DFT results

* α-cristobalite SiO2(101) surface with 4.9 single silanol groups per nm², adsorbed product of the step O-Zr(NMe2)3* + NH3 → O-Zr(NH2)(NMe2)2* + HNMe2 (earlier: Zr(NMe2)4 binds at O-H and loses NMe2 as HNMe2), coverage 0.61 per nm²: r²SCAN on r²SCAN+rVV10 geometries (remark: the product may have lower forms) shift of the vacuum level by the adsorbate (relative to the adsorbate-free surface) -0.47 eV
* gaseous IrCp(CO)(NH3), name: ammine(carbonyl)(cyclopentadienyl)iridium: ωB97M-V//ωB97X-D3(BJ) (remark: not checked against measurements) vertical ionization energy 6.21 eV, adiabatic ionization energy 6.01 eV, adiabatic electron affinity (the anion is in loosely held pieces) 0.33 eV, anion vertical detachment energy (the anion is in loosely held pieces) 1.97 eV
* β-Ga2O3, C atom occupying an O lattice site, on the O site with 3 Ga neighbours at a mean 1.91 Å, net spin 0 μB at charge +4 and 1 μB at charge +3, in a metastable form at charge +4: DD-r²SCAN (remark: it has rearranged away from the named sites; one charge is never the lowest (negative U); an unsure charge correction) transition level above valence band (+4/+3) 2.86 eV, transition level below conduction band (+4/+3) 2.68 eV
* solid Zn2(C8H18NO)2(Et)2 (C8H18NO has SMILES CC(CC(C)(C)[O-])N(C)C), molecular crystal, space group P-1, 1 formula unit per primitive cell: rev-vdW-DF2 mean Zn-O bond length 2.006 Å, mean Zn-C bond length 1.981 Å, mean Zn-N bond length 2.225 Å, shortest intermolecular H-H contact 2.24 Å, shortest intermolecular C-H contact 2.86 Å, shortest intermolecular C-C contact 3.58 Å
* CH3C(O)O adsorbed on the Mo(111) surface: r²SCAN+rVV10//rev-vdW-DF2 (remark: the same calculation in rev-vdW-DF2 missed its lab check) formation energy (against CH4(g), H2O(g) and H2(g)) 0.03 eV
* adatom on Cu(111), reaction CuCl2(PMe3)* → CuCl2(PMe3)(g) at the added Cu atom (originally bonded to 3 Cu), 1.37 nm² cell: rev-vdW-DF2//r²SCAN+rVV10 (remark: not checked against measurements; a ligand lies nearer to the terrace than to the adatom; a state may be metastable) desorption energy of the etch product 2.76 eV
* electron-impact ion-pair formation from gas-phase Ir(O2CH)2 yielding Ir(O2CH)⁺ and O2CH⁻: r²SCAN-D4//ωB97X-D3(BJ) (remark: not checked against measurements) thermochemical threshold energy at 0 K 9.81 eV
* reaction Si(SiH3)2(OH)-SiH3 + H2O (Si-Si cleavage, aqueous, Si cluster model), 2 further explicit waters, in pure water, direct path with no adduct: ωB97M-V/SMD//B3LYP-D4 (remark: this method missed its lab check) Gibbs energy of the reactant complex relative to the separated reactants (25 °C) 15.4 kJ/mol, Gibbs energy of the transition state relative to the separated reactants (Si-O forms, Si-Si breaks and 4 H transfers, 25 °C) 119.4 kJ/mol, Gibbs energy of the product complex relative to the separated reactants (25 °C) -73.6 kJ/mol
* β-Si3N4(0001) with 6.0 NH2 and 6.0 NH per nm², band of the rock of NH2 bonded to Si (one mode per cell) at the reacting site before the step N-HfCl3* + NH3 → N-HfCl2(NH2)* + HCl (earlier: HfCl4 binds at N-H and loses Cl as HCl), 1.5 nm² cell: PBEsol (remark: such values missed their lab check in r2SCAN+rVV10; less sure, as it couples to atoms that were held) harmonic wavenumber 794 cm-1
* H/Si(110) (1 H on each first-layer Si), reaction Si-H* + B2H6 → Si-B2H5* + H2, 1.25 nm² cell, gas at 10 Pa: transition-state theory on HSE06-D3(BJ)//r²SCAN+rVV10 (remark: r2SCAN+rVV10 missed its lab check on sticking probabilities; a lower path may exist) log10 of the net rate per site in s⁻¹, ignoring competing reactions (150 °C) -15.6, log10 of the net rate per site in s⁻¹, ignoring competing reactions (250 °C) -12.3, log10 of the net rate per site in s⁻¹, ignoring competing reactions (350 °C) -10.0, log10 of the net rate per site in s⁻¹, ignoring competing reactions (450 °C) -8.4
* a-HfO2 slab with 6.7 surface OH per nm², reaction O-H* + Ru(EtCp)2 → O-Ru(EtCp)* + EtCpH (Ru(EtCp)2 = bis(ethylcyclopentadienyl)ruthenium) at a full inhibitor layer of (dimethylamino)trimethylsilane (bound by SiMe3(NMe2) + H* → SiC3H9* + C2H7N; 2.5 per nm²), 1.19 nm² cell, gas at 10 Pa: transition-state theory on HSE06-D3(BJ)//r²SCAN+rVV10 (remark: not checked against measurements; an unconfirmed saddle; one patch of a glass that a learned potential made; with estimated vibrations) log10 of the net rate per site in s⁻¹, ignoring competing reactions (150 °C) -30.6, log10 of the net rate per site in s⁻¹, ignoring competing reactions (250 °C) -25.1, log10 of the net rate per site in s⁻¹, ignoring competing reactions (350 °C) -21.4
* amorphous mixed oxide of indium, gallium and zinc in the atomic proportions 1:3:2, O atom (neighbours Ga at 1.84 Å (which has 4 O), Zn at 1.88 Å (4 O), Ga at 1.91 Å (5 O); 3.22 Å from the defect) at interstitial H (charge -1; as H on metal; nearest metals Zn at 1.9 Å, In at 1.9 Å, Ga at 2.6 Å, In at 2.8 Å and Zn at 2.8 Å): HSE06 on r²SCAN geometries (remark: such values missed their lab check; a learned potential made the glass; usually not the lowest form at this charge; includes a lasting rearrangement of the glass) quadrupole coupling C_Q of ¹⁷O 5.42 MHz, field-gradient asymmetry η 0.54
* gas-phase reaction SnCl3(SMe) → SnCl3 + SMe: a collision-limit estimate on CCSD(T)//PBE0-D3(BJ) (remark: not checked against measurements) log10 of an upper bound on the high-pressure rate constant in s⁻¹ (200 °C) -11.4, log10 of an upper bound on the high-pressure rate constant in s⁻¹ (300 °C) -6.1, log10 of an upper bound on the high-pressure rate constant in s⁻¹ (400 °C) -2.5
* decomposition TiI* ⟶ Ti* + I* over Si/Ti-terminated Ti5Si3(0001): rev-vdW-DF2 (remark: this method puts whole depositions too far uphill; the program warned about an electronic state) reaction energy (each species adsorbed separately) -0.40 eV
* unsupported (001) nanosheet of 10 cation layers taken from the Pbcn polymorph of GeO2 (isostructural with α-PbO2), indexed on a 4.3 × 5.3 × 4.8 Å cell, bare: r²SCAN+rVV10 (remark: not checked against measurements; the k-mesh can miss a band edge) ionisation energy (mean of both faces) 7.92 eV, electron affinity (mean of both faces) 5.21 eV, calculated band gap (counting any surface states) 2.71 eV
* gaseous TeH(OEt), name: ethoxohydridotellurium: ωB97X-D3(BJ) Hirshfeld charge on the Te atom 0.17 e, Hirshfeld charge on the lone H on the central Te 0.00 e, Hirshfeld charge on the ethoxo ligand -0.17 e
* CH3C(CH)CH3* dissociation to CH3C(C)CH3* + H* at the (10-11) surface of ruthenium: rev-vdW-DF2 (remark: this method missed its lab check) activation barrier from the adsorbed reactant 0.15 eV
* a shorted capacitor of wurtzite Zn0.67Mg0.33O (0001) between Ta-ended TaN(111) electrodes, 8 cation planes thick, ordered alloy with zigzag chains of the rarer cation, rock-salt TaN strained to fit the film, single domain: LDA on r²SCAN+rVV10 geometries (remark: the same calculation in r2SCAN+rVV10 missed its lab check; an interface reacted; carriers spilled into the film in r2SCAN+rVV10, so barriers and fields reflect a pinned band edge, not the interface; includes any change in the interface's bonding) change in the electron barrier on polarization switching (pointing away from the electrode minus toward it) 0.39 eV
* polar orthorhombic (Pca21) HfO2 with uncompensated vacancies on 1.56% of the O sites, (111) film at +2% biaxial strain, Hf32O63 cell, uniform polarization reversal through the tetragonal structure: HSE06 on r²SCAN+rVV10 geometries (remark: not checked against measurements) switching barrier 64.1 meV per formula unit
* amorphous mixed oxide of indium, gallium and zinc in the atomic proportions 3:2:1, O atom (bonded to 1 In, 1 Ga and 2 Zn; 3.61 Å from the defect) at interstitial H (charge -1; as H on metal; nearest metals Zn at 1.8 Å, In at 1.9 Å, Ga at 2.9 Å, Zn at 3.1 Å and In at 3.1 Å): LAK on r²SCAN geometries (remark: such values missed their lab check; a learned potential made the glass; usually not the lowest form at this charge) quadrupole coupling C_Q of ¹⁷O -2.04 MHz
* Zn(C2H5)2* fragmentation step giving Zn(C2H5)* + C2H5* on an Ir(111) slab: harmonic transition-state theory on rev-vdW-DF2 (remark: this method missed its lab check on barriers; it probably has a faster way to split; further bonds break past the saddle) log10 of the forward rate constant in s⁻¹ (200 °C) 12.2, log10 of the forward rate constant in s⁻¹ (300 °C) 12.2, log10 of the forward rate constant in s⁻¹ (400 °C) 12.3, log10 of the backward rate constant in s⁻¹ (300 °C, per site at unit coverages) 4.2, log10 of the reaction probability per collision from the gas (300 °C) 0.0
* a-Al2O3 slab with 7.2 surface OH per nm², benzoic acid adsorbed, 1.11 nm² cell: transition-state theory on r²SCAN+rVV10 (remark: not checked against measurements; includes a surface proton's move; one patch of a glass that a learned potential made; the slab has a lower form) Arrhenius activation energy of molecular desorption (250 °C) 1.63 eV, log10 of the prefactor of molecular desorption in s⁻¹ (250 °C) 19.0, log10 of the rate constant of molecular desorption in s⁻¹ (150 °C) -0.4, log10 of the rate constant of molecular desorption in s⁻¹ (250 °C) 3.3, log10 of the rate constant of molecular desorption in s⁻¹ (350 °C) 5.8, log10 of the rate constant of molecular desorption in s⁻¹ (450 °C) 7.6
* amorphous In-Ga-O with In:Ga = 1:1, O vacancy (charge +1; the missing O was bonded to 3 Ga; nearest metals Ga at 1.9 Å, Ga at 2.2 Å, Ga at 2.2 Å, Ga at 3.3 Å and In at 3.3 Å): HSE06 (remark: not checked against measurements; a learned potential made the glass; it may ionize in a larger cell) energy relative to the mean of the two neighbouring charge states (positive if this form is never stable) 0.73 eV
* Pca21-phase ZrO2 doped with 6.25% Y and 3.12% Ge (cation-site basis) and containing 1.56% compensating O vacancies (O-site basis), stress-free, one quasi-random Zr29Y2GeO63 cell: PBEsol (remark: not checked against measurements) lattice constant a 5.254 Å, lattice constant b 5.068 Å, lattice constant c 5.094 Å
* gaseous W(CF3)F5⁻, doublet, anion of: pentafluoro(trifluoromethyl)tungsten: ωB97X-D3(BJ) zero-point energy 0.649 eV
* amorphous mixed oxide of indium, gallium and zinc in the atomic proportions 10:1:1, In atom (neighbours O at 2.11, 2.16, 2.17, 2.17 and 2.23 Å; H at 2.00 Å; nearest metal In at 3.19 Å; 2.0 Å from the defect) at an O vacancy holding two H (charge 0; as two H on metals; the missing O was bonded to 4 In; nearest metals In at 2.1 Å, In at 2.2 Å, In at 2.3 Å, In at 2.3 Å and In at 3.4 Å): LAK ΔSCF on r²SCAN geometries (remark: not checked against measurements; a learned potential made the glass) core-level In 3d binding-energy shift (relative to its element's mean in the defect-free film) 0.06 eV
* dissociative electron attachment to gas-phase GeCl2(NH2)2 producing GeCl2(NH2)⁻ and NH2: ωB97M-V//ωB97X-D3(BJ) (remark: not checked against measurements) thermochemical threshold energy at 0 K 0.46 eV
* polar orthorhombic (Pca21) ZrO2 with Ca on 3.12% of the cation sites and compensating vacancies on 1.56% of the O sites, stress-free, one quasi-random Zr31CaO63 cell, uniform polarization reversal with the polar and spacer layers swapping roles: HSE06 on r²SCAN+rVV10 geometries (remark: not checked against measurements) switching barrier 39.0 meV per formula unit
* gaseous Mo(OAc)3⁻, quintet, anion of: tris(acetato)molybdenum: ωB97X-D3(BJ) zero-point energy 4.163 eV
* zinc adatom on the (111) surface of rhodium: RPBE//rev-vdW-DF2 (remark: the same calculation in rev-vdW-DF2 missed its lab check) adsorption energy (negative if bound) -1.21 eV, formation energy (against Zn(s)) -0.48 eV
* isolated Sc⁰–Rb⁰ atom pair, lowest electronic state found, head-on collision, by centre-of-mass energy: scalar-relativistic LDA (remark: not checked against measurements) distance of closest approach (at 1000 eV) 0.554 Å, distance of closest approach (at 3000 eV) 0.3825 Å
* gaseous PMe2(OtBu): PBE0-D3(BJ) P-C distance (centre to ligand) 1.828 Å, P-O distance (centre to ligand) 1.654 Å, intrinsic atomic orbital charge on the central P 0.80 e, Bader charge on the central P 1.82 e